Calculated properties

* Al7AsP6 [Imm2], neutral vacant P site (Vac_P) (site 1 of 3), simulation box of 28 atoms: LDA calculated gap between filled and empty levels 0.000 eV
* IrLaPRhSn(100) slab [P4/nmm], 4.1 Å thick: vdW-DF2 (remark: doubtful: it includes the strain energy of another functional's geometry) surface energy 0.62 J/m2
* C3Ge4Si7 [P1], Sn substitutional on Si (Sn_Si) (site 6 of 7), 1 in every 14 substituted: PBEsol substitution energy 0.58 eV
* Cr2GaN(11-20) slab [R3m], 8.5 Å thick: PBEsol (remark: doubtful: differences from other cells or methods may come from unequal k-meshes, smearings or other settings) largest spin moment on one atom 1.766 μB